Computed values

With DFT (r2SCAN), we obtain for Ti2NiPtSn2 [Pm] a 5s-projected electron count per Sn site in the occupied bands of 1.4, an occupied Sn 5s band centre relative to the VBM of -7.80 eV, a 5p-projected electron count per Sn site in the occupied bands of 3.2 and an occupied Sn 5p band centre relative to the VBM of -2.84 eV.
Calculations on monoclinic ZrPd8Sn2 [C2/m, monoclinic] with DFT (r2SCAN) yield a 4d-projected electron count per Zr site in the occupied bands of 2.7, a centroid of the occupied Zr 4d PDOS (E_F = 0) of -2.89 eV, a 4d-projected electron count per Pd site in the occupied bands of 9.3, a centroid of the occupied Pd 4d PDOS (E_F = 0) of -2.93 eV, a 5s-projected electron count per Sn site in the occupied bands of 1.4 and a centroid of the occupied Sn 5s PDOS (E_F = 0) of -7.95 eV.
Calculations on VMnSb [F-43m] with DFT (r2SCAN) yield a 3d-projected electron count per V site in the occupied bands of 3.9, a centroid of the occupied V 3d PDOS (E_F = 0) of -1.67 eV, a 3d-projected electron count per Mn site in the occupied bands of 5.8, a centroid of the occupied Mn 3d PDOS (E_F = 0) of -2.76 eV, a 5s-projected electron count per Sb site in the occupied bands of 1.6 and a centroid of the occupied Sb 5s PDOS (E_F = 0) of -10.28 eV.
With DFT (r2SCAN), we obtain for Zr3Rh2Si4 [C2/m] a 4d-projected electron count per Zr site in the occupied bands of 3.1, a centroid of the occupied Zr 4d PDOS (E_F = 0) of -2.59 eV, a 4d-projected electron count per Rh site in the occupied bands of 8.4, a centroid of the occupied Rh 4d PDOS (E_F = 0) of -3.49 eV, a 3p-projected electron count per Si site in the occupied bands of 2.9 and a centroid of the occupied Si 3p PDOS (E_F = 0) of -3.93 eV.
Calculations on Rh3PdGe4 [Pm] with DFT (r2SCAN) yield a 4d-projected electron count per Rh site in the occupied bands of 8.4, a centroid of the occupied Rh 4d PDOS (E_F = 0) of -2.79 eV, a 4d-projected electron count per Pd site in the occupied bands of 9.2, a centroid of the occupied Pd 4d PDOS (E_F = 0) of -3.71 eV, a 4s-projected electron count per Ge site in the occupied bands of 1.4 and a centroid of the occupied Ge 4s PDOS (E_F = 0) of -8.97 eV.
Calculations on monoclinic MnZn6Ga2 [C2/m, monoclinic] with DFT (r2SCAN) yield a 4p-projected electron count per Ga site in the occupied bands of 3.2 and a centroid of the occupied Ga 4p PDOS (E_F = 0) of -4.21 eV.
With DFT (r2SCAN), we obtain for tetragonal Nb2PdAl [P4/mmm, tetragonal] a 4d-projected electron count per Nb site in the occupied bands of 4.3, a centroid of the occupied Nb 4d PDOS (E_F = 0) of -2.16 eV, a 4d-projected electron count per Pd site in the occupied bands of 9.2, a centroid of the occupied Pd 4d PDOS (E_F = 0) of -3.77 eV, a 3p-projected electron count per Al site in the occupied bands of 2.3 and a centroid of the occupied Al 3p PDOS (E_F = 0) of -2.92 eV.
Calculations on triclinic C9H6Br2Cl2N4O2 [P-1, triclinic] with r2SCAN+rVV10 yield a 2p-projected electron count per N site in the occupied bands of 3.8, an occupied N 2p band centre relative to the VBM of -5.73 eV, a 4p-projected electron count per Br site in the occupied bands of 4.9, an occupied Br 4p band centre relative to the VBM of -3.90 eV, a 3p-projected electron count per Cl site in the occupied bands of 5.1 and an occupied Cl 3p band centre relative to the VBM of -4.26 eV.
Calculations on orthorhombic Ti4Pd3Cu4 [Immm, orthorhombic] with DFT (r2SCAN) yield a 3d-projected electron count per Ti site in the occupied bands of 2.9, a centroid of the occupied Ti 3d PDOS (E_F = 0) of -2.02 eV, a 4d-projected electron count per Pd site in the occupied bands of 9.2, a centroid of the occupied Pd 4d PDOS (E_F = 0) of -3.90 eV, a 3d-projected electron count per Cu site in the occupied bands of 9.7 and a centroid of the occupied Cu 3d PDOS (E_F = 0) of -3.38 eV.
With r2SCAN+rVV10, we obtain for orthorhombic SrZrTe4 [Cmcm, orthorhombic] a 4d-projected electron count per Zr site in the occupied bands of 2.9, a centroid of the occupied Zr 4d PDOS (E_F = 0) of -2.37 eV, a 5s-projected electron count per Te site in the occupied bands of 1.8, a centroid of the occupied Te 5s PDOS (E_F = 0) of -10.69 eV, a 5p-projected electron count per Te site in the occupied bands of 4.6 and a centroid of the occupied Te 5p PDOS (E_F = 0) of -2.20 eV.
Calculations on tetragonal TiNb5Sb2 [P-4m2, tetragonal] with DFT (r2SCAN) yield a 5p-projected electron count per Sb site in the occupied bands of 3.4 and a centroid of the occupied Sb 5p PDOS (E_F = 0) of -4.14 eV.
Calculations on Ca2RhPd3Sn4 [P-4m2] with DFT (r2SCAN) yield a 5p-projected electron count per Sn site in the occupied bands of 2.9 and a centroid of the occupied Sn 5p PDOS (E_F = 0) of -3.07 eV.
With DFT (r2SCAN), we obtain for cubic Cu6ZrWS8 [F-43m, cubic] a 3d-projected electron count per Cu site in the occupied bands of 9.7, an occupied Cu 3d band centre relative to the VBM of -2.13 eV, a 4d-projected electron count per Zr site in the occupied bands of 3.2, a 5d-projected electron count per W site in the occupied bands of 4.9, a 3p-projected electron count per S site in the occupied bands of 4.6 and an occupied S 3p band centre relative to the VBM of -3.41 eV.
With DFT (r2SCAN), we obtain for orthorhombic CaHfCu10 [Pmmm, orthorhombic] a 5d-projected electron count per Hf site in the occupied bands of 3.1, a centroid of the occupied Hf 5d PDOS (E_F = 0) of -2.69 eV, a 3d-projected electron count per Cu site in the occupied bands of 9.8 and a centroid of the occupied Cu 3d PDOS (E_F = 0) of -3.23 eV.
Calculations on orthorhombic LaYNi2Al4 [Amm2, orthorhombic] with DFT (r2SCAN) yield a 5d-projected electron count per La site in the occupied bands of 2.4, a centroid of the occupied La 5d PDOS (E_F = 0) of -2.11 eV, a 4f-projected electron count per La site in the occupied bands of 0.2, a centroid of the occupied La 4f PDOS (E_F = 0) of -1.60 eV, a 4d-projected electron count per Y site in the occupied bands of 2.0 and a centroid of the occupied Y 4d PDOS (E_F = 0) of -2.01 eV.
With r2SCAN+rVV10, we obtain for tetragonal copper iodide [P4/nmm, tetragonal] a 3d-projected electron count per Cu site in the occupied bands of 9.9, an occupied Cu 3d band centre relative to the VBM of -1.92 eV, a 5p-projected electron count per I site in the occupied bands of 5.4 and an occupied I 5p band centre relative to the VBM of -3.74 eV.